First-principles data

NiSi [Pnma], interstitial B by RPBE + defect scattering theory (remark: not checked against measurements) -> orientationally averaged specific residual resistivity (dilute limit) 11.1 μΩ cm per at.%
an isolated pair of neutral As and Os atoms, lowest electronic state found, relative to the separate atoms by scalar-relativistic MP2 (remark: not checked against measurements) -> V(r = 0.6 Å) 1551.9 eV, V(r = 0.7 Å) 858.1 eV, V(r = 0.8 Å) 505.6 eV, V(r = 0.9 Å) 310.0 eV
an extra Ga atom in amorphous SiO2, charge +1, mean over cells' lowest sites by DFT (r2SCAN) (remark: a learned potential made the glass) -> Bader charge of Ga 0.87 e, M_tot 0 μ_B
(111) face of germanium capped with chlorine atoms, reaction SiH3(g) + Cl* → SiH3Cl(g) (abstraction by a radical) at a surface Ge atom, 1.25 nm² cell by HSE06-D3(BJ)//r2SCAN+rVV10 with a CCSD(T) cluster correction (remark: r2SCAN+rVV10 missed its lab check on barriers) -> activation energy from the adsorbed state 0.24 eV, apparent activation energy (TS relative to the separated reactants) 0.06 eV
Y2Ni12P7 [P-6], r2SCAN structure by r2SCAN + Boltzmann transport with a constant mean free path (remark: this method missed its lab check; so anisotropic that a polycrystal's value can lie far from the mean) -> ordinary RH (B ∥ a, B → 0, 295 K) 2.08 ×10⁻¹⁰ m³/C, low-field ordinary Hall coeff. (295 K, B ∥ c, n-type negative) 7.14 ×10⁻¹⁰ m³/C, ordinary ⟨RH⟩ (295 K, B → 0, orientation average) 3.77 ×10⁻¹⁰ m³/C
cubic HfC (hafnium carbide) [Fm-3m], vacancy-mediated migration of copper, on C's site, paired with a vacancy of C by optB86b-vdW on r2SCAN geometries (remark: not checked against measurements) -> impurity–vacancy binding energy (positive if attractive) 0.14 eV
rearranged clean β-Ga₂O₃(010) + 7.3 H(ads) per nm², reaction H(g) → H(surface), 1.37 nm² cell by RPBE//r2SCAN+rVV10 (remark: not checked against measurements; a rebuilt layer, which a real surface needn't reach) -> avg. reaction energy, zero to current coverage -2.63 eV
amorphous In-Ga-Zn oxide (In:Ga:Zn = 2:1:1), O atom (bonded to 4 In; 2.94 Å from the defect) at an O vacancy (charge 0; the missing O was bonded to 2 In and 2 Zn; nearest metals In at 1.3 Å, In at 1.8 Å, Zn at 2.3 Å, Zn at 2.7 Å and Ga at 3.5 Å) by HSE06 on r2SCAN geometries (remark: such values missed their lab check; a learned potential made the glass; includes a lasting rearrangement of the glass) -> nuclear quadrupole coupling constant C_Q of ¹⁷O 2.27 MHz
BN [F-43m] by PBEsol (partly with r2SCAN force constants) + Boltzmann transport (3- and 4-phonon and isotope scattering) (remark: only informally compared with measurements) -> lattice thermal conductivity at 300 K with a boundary scattering length of 20 nm 69.4 W m-1 K-1, lattice thermal conductivity at 300 K with a boundary scattering length of 100 nm 224 W m-1 K-1, lattice thermal conductivity at 300 K with a boundary scattering length of 1000 nm 565 W m-1 K-1
amorphous InGaZnO4 (cooled at 3 K/ps), O atom (bonded to 1 In, 1 Ga and 1 Zn; 3.11 Å from the defect) at interstitial H (charge -1; as H on metal; nearest metals Zn at 1.6 Å, Zn at 1.7 Å, Ga at 2.7 Å, In at 2.9 Å and In at 3.3 Å) by LAK on r2SCAN geometries (remark: such values missed their lab check; a learned potential made the glass; usually not the lowest form at this charge) -> nuclear quadrupole coupling constant C_Q of ¹⁷O 4.24 MHz
the reaction SiI2CH3* → SiICH3* + I* on Si-terminated TaSi2(10-12) by harmonic transition-state theory on rev-vdW-DF2 (remark: this method missed its lab check on barriers) -> base-10 logarithm of the forward reaction rate constant in s⁻¹ at 200 °C 11.6, base-10 logarithm of the forward reaction rate constant in s⁻¹ at 300 °C 11.8, base-10 logarithm of the forward reaction rate constant in s⁻¹ at 400 °C 12.0
Ta3Ni2Si [Fd-3m], r2SCAN structure by PBEsol + Boltzmann transport with a constant mean free path (remark: not checked against measurements) -> three-axis average of the transverse orbital MR at a field-mean free path product of 100 T nm 7.0 %, three-axis average of the transverse orbital MR at a field-mean free path product of 1000 T nm 120 %, orbital Δρ∥/ρ0 averaged over three axes at Bℓ = 100 T·nm 3.6 %, orbital Δρ∥/ρ0 averaged over three axes at Bℓ = 1000 T·nm 36 %